r²SCAN+U predicts that PdCoSr₂O₆ [P1̄, triclinic] has an electron effective mass for density of states calculations of 8.1 m₀, an effective density of states for electrons at T = 300 K of 5.8e+20 per cm³, an energy separation to the next conduction band of the same spin of 0.83 eV, an effective mass of holes of 8.4 m₀, a hole density-of-states effective mass of 6.2 m₀ and a NV (300 K) of 3.9e+20 per cm³.

r²SCAN+U gives Cu₃Fe₂Se₆O₁₈ [P2₁/c, monoclinic] a 3d-projected electron count per Cu site in the occupied bands of 9.2, a VBM-referenced center of mass of the occupied Cu 3d partial DOS of -3.37 eV, a 3d-projected electron count per Fe site in the occupied bands of 5.6, a VBM-referenced center of mass of the occupied Fe 3d partial DOS of -5.71 eV, a 4p-projected electron count per Se site in the occupied bands of 2.1 and a VBM-referenced center of mass of the occupied Se 4p partial DOS of -4.90 eV.

r²SCAN+rVV10 gives CaBiCuSe3 [P21/m] an effective mass of electrons along the crystallographic b axis of 0.17 m₀, an a-axis electron effective mass of 0.52 m₀ and a me* (⊥ ab) of 7.5 m₀.

r2SCAN gives ZnSc₃N [Cmcm, orthorhombic] a ρλ along the worst axis of 52.3 ×10⁻¹⁶ Ω m² and a current spin polarization of -5 %.

r2SCAN gives NaGe₆As₆ [C2/m, monoclinic] a modulus of rigidity (G) of 14.7 GPa, a Young modulus of 37.7 GPa, a negative ratio of transverse to axial strain of 0.28, a calculated density of 4.81 g/cm³, a bulk modulus −V(∂P/∂V) of 25.9 GPa and a universal elastic anisotropy index of 0.98.

r²SCAN+U+rVV10 gives RbAg2MoBr8 [P-1] an average net Bader charge per Rb atom of 0.86 e, an average net Bader charge per Ag atom of 0.60 e, an average net Bader charge per Mo atom of 1.60 e and an average net Bader charge per Br atom of -0.46 e.

r2SCAN predicts that AlNbMn₂ [P4/mmm, tetragonal] has an ε″ (interband, 3 eV) of 19 and an ε″ (interband, 5 eV) of 10.

r2SCAN gives Pt₂Pd₂Rh [C2/m, monoclinic] an average volume of rhodium atoms by Bader partitioning of 14.0 Å3, an average volume of palladium atoms by Bader partitioning of 14.0 Å3 and an average volume of platinum atoms by Bader partitioning of 16.2 Å3.

r2SCAN gives Sn₄RhBa [Cmcm, orthorhombic] a density of electronic states at εF of 0.41 per eV per atom.

r²SCAN+U gives VMnAgCl₆ [P3̄1c, trigonal] a theoretical Eg^dir of 0.88 eV.

r2SCAN predicts that Rh₄MgBa₂Sb₃ [P4̄m2, tetragonal] has a slope of ln(magnetic moment) vs. ln(volume) of 3.77 and a bulk modulus −V(∂P/∂V) of 89.5 GPa.

r2SCAN gives Al₂Ag₂Sr [P4/nmm, tetragonal] an average net Bader charge per Sr atom of 1.39 e, an average net Bader charge per Ag atom of -1.55 e and an average net Bader charge per Al atom of 0.85 e.

r²SCAN+rVV10 predicts that ScRb₂CsCl₆ [P2₁/c, monoclinic] has a Sc–Cl nearest-neighbor distance of 2.49 Å, a Rb–Cl nearest-neighbor distance of 3.20 Å and a Cs–Cl nearest-neighbor distance of 3.32 Å.

r2SCAN gives Y₄SiAsSe₂ [P2/m, monoclinic] (remark: metallic, and in good metals electrons carry most of the heat) a K/μ of 1.48, a longitudinal acoustic velocity of 5.29 km/s, a vt of 3.16 km/s, a vm of 3.49 km/s, a Debye temperature θD of 358 K and a minimal lattice thermal conductivity (k_min) of 0.76 W/mK.

r²SCAN+rVV10 predicts that BaCaTe2 [Pmmn] has a C11 of 64.6 GPa, a C12 of 10.7 GPa, a C13 of 33.9 GPa, a C22 of 83.4 GPa, a C23 of 11.3 GPa and a C33 of 66.7 GPa.

r2SCAN gives Bi₂CeLi₃S₆ [C2/m, monoclinic] a ΔE to next VB (same spin) of 1.27 eV and an energy distance to the opposite-spin VBM of 1.28 eV.

r2SCAN predicts that NiMgSb [Pnma, orthorhombic] has a Ni–Sb nearest-neighbor distance of 2.55 Å and a Mg–Ni nearest-neighbor distance of 2.63 Å.

r²SCAN+rVV10 shifted to the HSE06 gap gives Sr2InSbSe5 [Cmc21] a theoretical absorption onset energy minus bandgap of 0.65 eV, a photon energy hν at the 10 per micron onset of direct absorption of 2.55 eV, a direct absorption coefficient at 589 nm of 0.74 per μm and a theoretical maximum power conversion efficiency of a 0.5 μm thick solar cell from direct absorption of 14.1 %.

r2SCAN gives SnRhF₆ [P1̄, triclinic] a K/μ of 1.49, a longitudinal acoustic velocity of 3.32 km/s, a vt of 1.97 km/s, a vm of 2.19 km/s, a Debye temperature θD of 271 K and a minimal lattice thermal conductivity (k_min) of 0.70 W/mK.

r2SCAN gives ZnBa₅ [C2/m, monoclinic] a 5p-projected electron count per Ba site in the occupied bands of 6.0, a band center ε_5p − EF of occupied Ba states of -14.59 eV, a 3d-projected electron count per Zn site in the occupied bands of 10 and a band center ε_3d − EF of occupied Zn states of -7.07 eV.

r2SCAN gives AuSrBaSi₃ [Fmmm, orthorhombic] a Fermi-level density of states g(EF) in the presence of SOC of 0.17 per eV per atom.

r2SCAN predicts that Ni2PtSi [P4/mmm] has a Ni 3d partial density of states at the Fermi level per eV per Ni atom of 0.54, a Pt 5d partial density of states at the Fermi level per eV per Pt atom of 0.27 and a Si 3p partial density of states at the Fermi level per eV per Si atom of 0.087.

r²SCAN shifted to the HSE06 gap predicts that CsCuF3 [I4/mcm] has an ordinary refractive index at 589 nm of 1.58 and a refractive index at 589 nm for light polarized along c of 1.71.

r²SCAN+U predicts that Ba2CoUO6 [Fm-3m] has an average net Bader charge per Ba atom of 1.60 e, an average net Bader charge per Co atom of 1.43 e, an average net Bader charge per U atom of 2.89 e and an average net Bader charge per O atom of -1.25 e.

r2SCAN gives PtCo₂ [C2/m, monoclinic] a Co–Pt nearest-neighbor distance of 2.55 Å.

r2SCAN gives BiSn₃Pt₄Ba₂ [P4̄m2, tetragonal] a theoretical band gap of 0.00 eV.

r²SCAN with spin–orbit coupling gives VCoRuSn [F-43m] a total spin magnetisation (μ₀M_spin) of 0.41 T.

r²SCAN+rVV10 gives C₁₅H₁₂Br₂O₃ [P1̄, triclinic] an average net Bader charge per C atom of 0.18 e, an average net Bader charge per H atom of 0.08 e, an average net Bader charge per O atom of -1.17 e and an average net Bader charge per Br atom of -0.07 e.

r²SCAN+rVV10 predicts that SnAgTe₂ [R3̄m, rhombohedral] has a cell volume per atom of 27.2 Å3/atom.

r²SCAN+rVV10 predicts that La4P2TeSe [P2/m] has a density of electronic states at εF of 0.41 per eV per atom.

r2SCAN predicts that RbK₂GdP₂O₈ [P3̄m1, trigonal] has a local magnetic moment on Gd of 6.85 μB.

r2SCAN gives Tc₂Sr₂Si₂C [C2/m, monoclinic] an average net Bader charge per Sr atom of 1.40 e, an average net Bader charge per Tc atom of -0.30 e, an average net Bader charge per Si atom of -0.49 e and an average net Bader charge per C atom of -1.21 e.